ordered LiMg0.5Zn0.5N in R3m by LDA => calculated lowest direct band-gap energy E_dir 1.653 eV
half-Heusler ZrCoAs, -1.2% (001) biaxial strain by HSE06 => calculated lowest direct band-gap energy E_dir 2.804 eV, strain energy per atom 5.384 meV atom⁻¹, avg. in-plane stress (+ = tension) -4.372 GPa
Ba2Ca2P2O in I4/mmm by HSE06 => calculated lowest direct band-gap energy E_dir 1.201 eV
BeAg2SiS4 in I-4, in the BeAg2GeS4 lattice by LDA => calculated lowest direct band-gap energy E_dir 1.990 eV
GeSc4STe6 in P-3m1 by HSE06 => calculated lowest direct band-gap energy E_dir 1.285 eV, reciprocal of the direction-averaged inverse hole effective mass 0.375 m0
ordered In0.75Al0.25As0.5Sb0.5 in Pmm2 by SCAN0 => calculated lowest direct band-gap energy E_dir 1.298 eV
2H-YCuO2 in P6_3/mmc, external pressure of 5 GPa by HSE06 => calculated lowest direct band-gap energy E_dir 4.227 eV
AgPbBr3 in Pm, +2.4% biaxial strain in the (001) plane, other dimensions held by sX-LDA => calculated lowest direct band-gap energy E_dir 3.372 eV
SrMg3S4 in P4/mmm by SCAN => calculated lowest direct band-gap energy E_dir 2.967 eV
AlBN2 in Cm, +1% (100) biaxial strain by MN15 => calculated lowest direct band-gap energy E_dir 6.232 eV
Mg2Zn2S3Te in Amm2, at 3 GPa by PBEsol => calculated lowest direct band-gap energy E_dir 1.004 eV
Cs4AuCuAs2 in C2/m by HSE06 => calculated lowest direct band-gap energy E_dir 1.691 eV
ordered In0.75Al0.25Sb0.25As0.75 in Cm by HSE06 => calculated lowest direct band-gap energy E_dir 0.479 eV, reciprocal of the direction-averaged inverse hole effective mass 0.104 m0, Voigt–Reuss–Hill shear modulus 30.70 GPa, VRH-averaged elastic modulus E 78.16 GPa, νH 0.273, calculated Vickers hardness (empirical relation) 4.636 GPa
ordered Mg0.5Zn0.5Se in P-4m2, external pressure of 2 GPa by HSE03 => calculated lowest direct band-gap energy E_dir 2.810 eV
MgCu2GeTe3Se in Cm by r²SCAN0 => calculated lowest direct band-gap energy E_dir 1.940 eV
Na2ScSbSe4 in P2/m by HSE06 => calculated lowest direct band-gap energy E_dir 1.877 eV
AgHfVO5 in C2/c by HLE16 => calculated lowest direct band-gap energy E_dir 2.179 eV
ordered Hf0.5Zr0.5S2 in C2/m, uniaxial [010] strain of -4.5%, laterally clamped by HSE06+D3(BJ) => calculated lowest direct band-gap energy E_dir 1.309 eV
ordered In0.25Al0.75As0.5Sb0.5 in R3m, external pressure of 3 GPa by HSE06 => calculated lowest direct band-gap energy E_dir 1.284 eV
cuprite dicopper oxide, [110], [001] shear strain component = +1.5% by DD-r²SCANH => calculated lowest direct band-gap energy E_dir 1.782 eV; vs observed: unstrained Cu2O (Pn-3m): band gap = 2.17 eV (300 K, direct)
lutetium(III) sulfide in R-3 by RS-DDH => calculated lowest direct band-gap energy E_dir 3.963 eV
LiCuGa2Se2S2 in C2, -1.2% (010) biaxial strain by LDA => calculated lowest direct band-gap energy E_dir 1.226 eV
RhInO4 in P2_1/c by HISS (remark: doubtful) => calculated lowest direct band-gap energy E_dir 1.255 eV
calcium dioxide in C2/c, -4.5% (001) biaxial strain by r2SCAN => calculated lowest direct band-gap energy E_dir 3.553 eV